Computed values

| compound | case | theory | remark | width of a shear stacking boundary according to the Frenkel-Kontorova model [nm] |
|---|---|---|---|---|
| MoSSe bilayer undergoing AbA BcB → AbA CaC interlayer sliding, layers Se-Mo-S (lower) and S-Mo-Se (upper) counted from the bottom | at +4% biaxial strain, sites lettered from the bottom, anions in capitals | rev-vdW-DF2 | the same calculation in r2SCAN+rVV10 missed its lab check; sensitive to the choice of valence shells | 3.20 |